Simulation summary

Q: What does HISS give for MgAg₂SiSe₄ in I4̄?
A: The calculated direct band gap is 2.797 eV, the harmonic average of the effective mass of holes over crystal directions is 0.926 m0, the polycrystalline shear modulus in the Voigt-Reuss-Hill approximation is 16.69 GPa, the E_VRH is 45.31 GPa, the C11 is 68.81 GPa and the C12 is 44.46 GPa.

Q: What does DFT-HSE06 give for Hf3SnS8 in P2?
A: The calculated direct band gap is 1.270 eV and the harmonic average of the effective mass of holes over crystal directions is 0.398 m0.

Q: What does DFT-HSE06 give for Sn₄SSeTe₂ in Pm?
A: The calculated direct band gap is 1.031 eV.

Q: What does evGW@r²SCAN give for HfSi₅C₆ in R3 (+3% biaxial (0001) strain at constant perpendicular cell length)?
A: The calculated direct band gap is 3.232 eV.

Task: estimate the DFT (LDA) result for copper tin bromide (Cu₂SnBr₆) in R3̄ (under an applied pressure of 2 GPa).
Answer: calculated direct band gap 0.341 eV

Q: What does DD-PBE0 give for lanthanum indate in P6₃/mmc (-3% [112̄0] uniaxial strain)?
A: The calculated direct band gap is 4.590 eV.

Task: estimate the DFT-HSE06 result for barium magnesium oxide (Ba₂MgO₃) in Immm.
Answer: calculated direct band gap 3.518 eV

Task: estimate the DFT-HSE06 result for LiAlTe2 in I-42d.
Answer: calculated direct band gap 3.139 eV

Task: estimate the DFT-HSE06 result for ScSbO₄ in I4₁/a.
Answer: calculated direct band gap 4.540 eV

Task: estimate the DFT-HSE06 result for LuAl2N3 in Imm2.
Answer: calculated direct band gap 3.291 eV

When Ag2ZnSiS4 (Pc) is measured, the optical gap is 3.28 eV.
Task: estimate the B3PW91 result for Ag2ZnSiS4 in I-42m.
Answer: calculated direct band gap 2.800 eV

Task: estimate the r²SCAN+rVV10 result for Sb₂SSeTe in P2₁/m (ε_biax = +2% in the (010) plane).
Answer: calculated direct band gap 0.562 eV

Task: estimate the DFT-HSE06 result for MgLu2SiO6 in I4/m.
Answer: calculated direct band gap 5.725 eV and harmonic average of the effective mass of holes over crystal directions 1.989 m0

Task: estimate the vdW-DF3-opt2 result for ordered Sc₀.₅In₀.₅N in Amm2.
Answer: calculated direct band gap 1.052 eV

Task: estimate the DFT-PBEsol result for barium magnesium oxide (Ba₃MgO₄) in Cmmm.
Answer: calculated direct band gap 1.739 eV

Task: estimate the DFT-HSE06 result for Al₂BAs₃ in P3m1.
Answer: calculated direct band gap 1.212 eV

Experiment gives CuAlSe2 (I-42d) at ambient pressure a band gap of 2.6 eV.
Q: What does HSE06+D3(BJ) give for copper aluminum diselenide in Pm (under an applied pressure of 0.5 GPa)?
A: The calculated direct band gap is 2.042 eV.

Task: estimate the DFT-r2SCAN result for K3RbGe2As4 in Cm.
Answer: calculated direct band gap 1.287 eV

Task: estimate the HSE06+D3(BJ) result for BiSbTe₃ in P2/m (under an applied pressure of 1.5 GPa).
Answer: calculated direct band gap 0.289 eV

Q: What does GW (G0W0@r²SCAN) give for Al₂BP₂As in P3m1 (ε_biax = -1% in the (101̄0) plane)?
A: The calculated direct band gap is 2.204 eV.

Q: What does rSCAN give for the Ta-Pt-Al compound TaPtAl in F4̄3m?
A: The calculated direct band gap is 0.796 eV.

Q: What does HISS+SOC give for barium bismuth zirconium oxide (BaBi₂ZrO₆) in R3̄?
A: The calculated direct band gap is 4.245 eV.

Task: estimate the DFT-HSE06 result for zinc cyanamide in I4̄2d (under an applied pressure of 6 GPa).
Answer: calculated direct band gap 5.341 eV

Q: What does DFT-HSE06 give for ordered CdS₀.₄Te₀.₆ in R3m?
A: The calculated direct band gap is 0.900 eV.

Q: What does DFT (LDA) give for lead zinc iodide (Pb₂ZnI₆) in P3̄1m (keeping the Pb₂CdI₆ lattice)?
A: The calculated direct band gap is 2.227 eV.

Experimentally, unstrained InGaZnO4 (R-3m) has a band gap of 3.5 eV (single crystal).
Task: estimate the DFT-r2SCAN result for IGZO in R3m (-2% [0001] uniaxial strain).
Answer: calculated direct band gap 1.834 eV

Task: estimate the HSE12 result for scandium yttrium nitride (ScYN₂) in Pmmn.
Answer: calculated direct band gap 1.330 eV

Task: estimate the DFT-HSE06 result for Al₄PAs₂Sb in I4̄2m (+3% [100] uniaxial strain, lateral dimensions fixed).
Answer: calculated direct band gap 1.763 eV, strain-induced change in total energy 7.227 meV/atom and σ (uniaxial, tension positive) 3.299 GPa

Q: What does DFT-HSE06 give for potassium tantalum bismuth oxide (K₃Ta₂BiO₉) in P3̄m1 (ε_biax = +2.25% in the (0001) plane)?
A: The calculated direct band gap is 3.056 eV, the strain-induced change in total energy is 13.66 meV/atom and the average in-plane normal stress (+ tensile, − compressive) is 7.253 GPa.

Task: estimate the HSE06+D3 result for AuC2N3 in Cmcm (-2.4% biaxial strain in the (001) plane).
Answer: calculated direct band gap 3.531 eV, strain-induced change in total energy 1.798 meV/atom and average in-plane normal stress (+ tensile, − compressive) -0.600 GPa

Q: What does r²SCAN+D3(BJ)-ATM give for calcium disulfide in C2/c?
A: The calculated direct band gap is 1.542 eV.

Q: What does MS-B86bl give for Ca₃STe₂ in P3̄m1?
A: The calculated direct band gap is 2.817 eV.